At the PBEsol+SOC level, the (0 1 0) surface of orthorhombic Al2 Mn1 (space group Fddd) (3.9 Å thick layer) shows a D(E) averaged from about 0.2 eV below to about 0.2 eV above E$_{F}$ of 0.959 states/eV per atom, a largest atomic spin magnetic moment of 2.573 μ_B and a maximum on-site orbital magnetic moment (absolute value) of 0.034 μ_B.

At the N12 level, the (100) surface of BaMgAg (space group I4/mmm) (7.1 Å film) shows a D(E) averaged from about 0.2 eV below to about 0.2 eV above E$_{F}$ of 0.700 states/eV per atom.

At the HSE12s level, the (100) surface of TaW5 (space group C2/m) (14.3 Å film) (remark: doubtful) shows a D(E) averaged from about 0.2 eV below to about 0.2 eV above E$_{F}$ of 0.465 states/eV per atom.

At the SCAN+rVV10 level, the (1 1 0) surface of tetragonal Ag1 Hf1 Zr2 (space group P4/mmm) (11.1 Å thick layer) (remark: doubtful) shows a D(E) averaged from about 0.2 eV below to about 0.2 eV above E$_{F}$ of 1.167 states/eV per atom.

According to r2SCAN, tetragonal La2 Mg5 Y1 (space group I4/mmm) has a D(E) averaged from about 0.2 eV below to about 0.2 eV above E$_{F}$ of 0.824 states/eV per atom.

At the r2SCAN+D3(BJ)-ATM level, the (11$\bar{2}$0) surface of trigonal Pd2 Pt3 Zn4 (space group P$\bar{3}$m1) (6.4 Å thick layer) shows a D(E) averaged from about 0.2 eV below to about 0.2 eV above E$_{F}$ of 0.338 states/eV per atom.

At the r2SCAN+rVV10 level, hexagonal Ag1 In3 La3 Rh2 (space group P$\bar{6}$2m) shows a D(E) averaged from about 0.2 eV below to about 0.2 eV above E$_{F}$ of 0.691 states/eV per atom.

At the HSE06 level, the (11$\bar{2}$0) surface of rhombohedral Co2 Fe2 Mn3 (space group R$\bar{3}$m) (4.8 Å thick layer) (remark: doubtful) shows a D(E) averaged from about 0.2 eV below to about 0.2 eV above E$_{F}$ of 0.552 states/eV per atom.

According to r2SCAN, a thin film exposing the (100) face of Fe2 Ni5 Pt2 (≈12-Å-thick layer, indices in the ordered crystal's lattice basis) has a D(E) averaged from about 0.2 eV below to about 0.2 eV above E$_{F}$ of 0.850 states/eV per atom, a degree of spin polarisation around E$_{F}$ of -67.01 % and a largest atomic spin magnetic moment of 3.068 μ_B.

According to BLYP, FeRh2Co (space group I-4m2) has a D(E) averaged from about 0.2 eV below to about 0.2 eV above E$_{F}$ of 1.393 states/eV per atom, a ⟨v$_{F}$⟩ of 2.528 10⁵ m/s, a degree of spin polarisation around E$_{F}$ of 9.85 % and a largest atomic spin magnetic moment of 2.701 μ_B.

According to r2SCAN, the (1 0 1) surface of tetragonal U$_{3}$Si (triuranium silicide) (space group I4/mcm) (7.3 Å thick layer) has a D(E) averaged from about 0.2 eV below to about 0.2 eV above E$_{F}$ of 2.467 states/eV per atom.

At the vdW-DF-cx level, Ta4WC5 (space group C2/m) shows a D(E) averaged from about 0.2 eV below to about 0.2 eV above E$_{F}$ of 0.327 states/eV per atom.

At the HSE06 level, the (1 1 0) surface of orthorhombic Nb1 Ni1 Ta1 (space group Fmmm) (8.4 Å thick layer) shows a D(E) averaged from about 0.2 eV below to about 0.2 eV above E$_{F}$ of 0.630 states/eV per atom.

According to r2SCAN+D4, rhombohedral Al1 Ba1 Zn2 (space group R3m) has a D(E) averaged from about 0.2 eV below to about 0.2 eV above E$_{F}$ of 0.699 states/eV per atom and a ⟨v$_{F}$⟩ of 4.007 10⁵ m/s.

At the PBEsol level, the (0 1 0) surface of monoclinic La6 Ru1 Te5 (space group C2/m) (13.4 Å thick layer) shows a D(E) averaged from about 0.2 eV below to about 0.2 eV above E$_{F}$ of 0.829 states/eV per atom.

According to r2SCAN, the (1 1 0) surface of tetragonal Au5 Hf1 Zn4 (space group P4/mmm) (4.4 Å thick layer) has a D(E) averaged from about 0.2 eV below to about 0.2 eV above E$_{F}$ of 0.514 states/eV per atom.

At the HSE06 level, a thin film exposing the (100) face of Ge1 Mn2 Si1 Y1 (about 8 Å thick, with chromium in place of the outermost manganese) shows a D(E) averaged from about 0.2 eV below to about 0.2 eV above E$_{F}$ of 0.448 states/eV per atom, a degree of spin polarisation around E$_{F}$ of 12.36 % and a largest atomic spin magnetic moment of 3.620 μ_B.

According to HSE06, the (1 1 0) surface of tetragonal Al1 Y2 Zn1 (space group P4/mmm) (5.0 Å thick layer) (remark: doubtful) has a D(E) averaged from about 0.2 eV below to about 0.2 eV above E$_{F}$ of 0.839 states/eV per atom.

At the PBEsol level, the (0 1 0) surface of orthorhombic Hf2 Ir1 O8 W1 (space group Cmm2) (10.2 Å thick layer) shows a D(E) averaged from about 0.2 eV below to about 0.2 eV above E$_{F}$ of 0.191 states/eV per atom.

According to HISS, the (10$\bar{1}$0) surface of hexagonal Mg2 Rh1 Si1 (space group P6$_{3}$/mmc) (7.2 Å thick layer) has a D(E) averaged from about 0.2 eV below to about 0.2 eV above E$_{F}$ of 0.400 states/eV per atom.

At the HSE06 level, the (0 1 0) surface of monoclinic Ni2 Pt1 (space group C2/m) (5.5 Å thick layer) (remark: doubtful: the run may have ended in a false, metastable or unconverged electronic or spin state) shows a D(E) averaged from about 0.2 eV below to about 0.2 eV above E$_{F}$ of 0.252 states/eV per atom, a degree of spin polarisation around E$_{F}$ of -39.73 % and a largest atomic spin magnetic moment of 1.352 μ_B.

According to PBEsol, rhombohedral Ga1 Rh2 Sc4 (space group R$\bar{3}$m) has a D(E) averaged from about 0.2 eV below to about 0.2 eV above E$_{F}$ of 0.604 states/eV per atom, a Hill-averaged shear modulus G$_{H}$ of 29.15 GPa, a Hill-averaged Young's modulus of 80.13 GPa, a single-crystal elastic constant C11 of 140.1 GPa, a single-crystal elastic constant C12 of 103.9 GPa and a single-crystal elastic constant C13 of 81.28 GPa.

At the PBEsol level, the (1 0 0) surface of tetragonal Ru3 W1 (space group I4/mmm) (3.8 Å thick layer) shows a D(E) averaged from about 0.2 eV below to about 0.2 eV above E$_{F}$ of 1.666 states/eV per atom.

At the PBEsol level, the (001) surface of YRh4Ge2 (space group P42/mnm) (5.8 Å film) shows a D(E) averaged from about 0.2 eV below to about 0.2 eV above E$_{F}$ of 1.014 states/eV per atom.